zinc-blende InP in F-43m, C on P's site next to P on In's site, charge +1, C3v symmetry; HSE06 at r2SCAN's lattice (remark: further local modes may be missing); C–P bond length at the defect (64-site supercell, single k-point) 1.799 Å